Calculated properties

Q: What does PET-OMat-S (machine-learned potential) give for GaInNAs (Pmn2₁, orthorhombic) (-1% biaxial strain in the (001) plane)?
A: The lowest q = 0 optical phonon frequency ν_opt (minus sign if imaginary) is 70.04 cm^-1.

Task: estimate the r2SCAN meta-GGA result for anti-CdI2-type Ti2O (P-3m1).
Answer: lowest q = 0 optical phonon frequency ν_opt (minus sign if imaginary) 170.2 cm^-1

Q: What does SevenNet-l3i5 (machine-learned potential) give for Pb₅SnS₄Se₂ (P3̄m1, trigonal) (+2.4% biaxial strain in the (11-20) plane, other dimensions held)?
A: The lowest q = 0 optical phonon frequency ν_opt (minus sign if imaginary) is -77.14 cm^-1.

Task: estimate the r2SCAN meta-GGA result for MgGa₂SiN₄ (I4̄2m, tetragonal).
Answer: lowest q = 0 optical phonon frequency ν_opt (minus sign if imaginary) 212.5 cm^-1, directionally averaged lattice thermal conductivity κ_L at 300 K 84.73 W/(m·K), lattice contribution to the thermal conductivity normal to the c axis at 300 K 87.26 W/(m·K) and average κ_L at 300 K (isotopically pure) 90.65 W/(m·K)

Q: What does r2SCAN meta-GGA give for Cu₂AgZn (P4/mmm, tetragonal)?
A: The lowest q = 0 optical phonon frequency ν_opt (minus sign if imaginary) is 121.9 cm^-1.

Task: estimate the r2SCAN meta-GGA result for Ga₂AlN₂As (P3m1, trigonal) (at 4 GPa).
Answer: lowest q = 0 optical phonon frequency ν_opt (minus sign if imaginary) 44.47 cm^-1

Q: What does GGA-PBEsol give for rhombohedral Sb (-0.5% biaxial strain in the (11-20) plane)?
A: The lowest q = 0 optical phonon frequency ν_opt (minus sign if imaginary) is 87.08 cm^-1.

Task: estimate the GGA-PBEsol result for Ga5As4Sb (Imm2).
Answer: lowest q = 0 optical phonon frequency ν_opt (minus sign if imaginary) 52.20 cm^-1, directionally averaged lattice thermal conductivity κ_L at 300 K 19.43 W/(m·K) and average κ_L at 300 K (isotopically pure) 19.72 W/(m·K)

Q: What does GGA-PBEsol give for Cs₃LaSc₂S₆ (Cm, monoclinic)?
A: The lowest q = 0 optical phonon frequency ν_opt (minus sign if imaginary) is 56.69 cm^-1, the mean clamped-ion dielectric constant is 5.715 and the directionally averaged long-wavelength refractive index is 2.391.

Task: estimate the PET-OMat-S (machine-learned potential) result for Lu₂IrNi₃ (R3̄m, rhombohedral).
Answer: lowest q = 0 optical phonon frequency ν_opt (minus sign if imaginary) 81.37 cm^-1

Q: What does r2SCAN meta-GGA give for HgHfCl6 (R-3) (+4.5% uniaxial strain along [0001], other dimensions held)?
A: The lowest q = 0 optical phonon frequency ν_opt (minus sign if imaginary) is 43.24 cm^-1, the mean clamped-ion dielectric constant is 4.019, the directionally averaged long-wavelength refractive index is 2.005 and the birefringence Δn (n_e − n_o) is 0.086.

Q: What does HSE06+D3(BJ) give for YSbSe₄ (P1̄, triclinic) (at 0.5 GPa)?
A: The lowest q = 0 optical phonon frequency ν_opt (minus sign if imaginary) is 49.59 cm^-1.

Task: estimate the GGA-PBEsol result for InGaAsP (P4̄m2, tetragonal) (+1.5% uniaxial strain along [001]).
Answer: lowest q = 0 optical phonon frequency ν_opt (minus sign if imaginary) 48.20 cm^-1

Task: estimate the r2SCAN meta-GGA result for Zr₂InN (P6₃/mmc, hexagonal) (+0.75% biaxial strain in the (0001) plane).
Answer: lowest q = 0 optical phonon frequency ν_opt (minus sign if imaginary) 66.24 cm^-1

Q: What does GGA-PBEsol give for InAu₂AsS₄ (P1, triclinic) (at 2 GPa)?
A: The lowest q = 0 optical phonon frequency ν_opt (minus sign if imaginary) is 42.65 cm^-1.

Q: What does r2SCAN meta-GGA give for Zn₄S₂SeTe (Cm, monoclinic) (on the lattice of Sn4S2SeTe)?
A: The lowest q = 0 optical phonon frequency ν_opt (minus sign if imaginary) is 37.56 cm^-1.

Q: What does GGA-PBEsol give for CuAu-I Ga₀.₅Al₀.₅As (-1.5% biaxial strain in the (100) plane)?
A: The lowest q = 0 optical phonon frequency ν_opt (minus sign if imaginary) is 77.23 cm^-1, the directionally averaged lattice thermal conductivity κ_L at 300 K is 35.81 W/(m·K), the lattice contribution to the thermal conductivity normal to the c axis at 300 K is 37.69 W/(m·K), the lattice thermal conductivity κ_L along c at 300 K is 32.04 W/(m·K) and the average κ_L at 300 K (isotopically pure) is 36.27 W/(m·K).
Experimentally, unstrained Ga0.5Al0.5As (alloy, F-43m) has a thermal conductivity of 11 W/(m K) (alloy).

Q: What does GGA-PBEsol give for CuAuSn (I4/mmm, tetragonal)?
A: The lowest q = 0 optical phonon frequency ν_opt (minus sign if imaginary) is 40.50 cm^-1.

Q: What does r2SCAN meta-GGA give for CdMgSe2 (P4/mmm)?
A: The lowest q = 0 optical phonon frequency ν_opt (minus sign if imaginary) is 57.90 cm^-1.

Task: estimate the HSE06 hybrid DFT result for P2O2Te (I4/mmm).
Answer: lowest q = 0 optical phonon frequency ν_opt (minus sign if imaginary) -462.8 cm^-1

Task: estimate the GGA-PBEsol result for CsLaIn₂Br₆ (R3, rhombohedral).
Answer: lowest q = 0 optical phonon frequency ν_opt (minus sign if imaginary) 28.19 cm^-1

Task: estimate the PET-OMat-S (machine-learned potential) result for SrErIr₄ (F4̄3m, cubic).
Answer: lowest q = 0 optical phonon frequency ν_opt (minus sign if imaginary) 51.51 cm^-1

Q: What does GGA-PBEsol give for HfCoNiSi3 (R3m) (at 4 GPa)?
A: The lowest q = 0 optical phonon frequency ν_opt (minus sign if imaginary) is 116.0 cm^-1.

Q: What does GGA-PBEsol give for cubic SrGeO₃ (at 10 GPa)?
A: The lowest q = 0 optical phonon frequency ν_opt (minus sign if imaginary) is 188.6 cm^-1, the mean clamped-ion dielectric constant is 4.543, the directionally averaged long-wavelength refractive index is 2.131 and the birefringence Δn (n_e − n_o) is 0.000.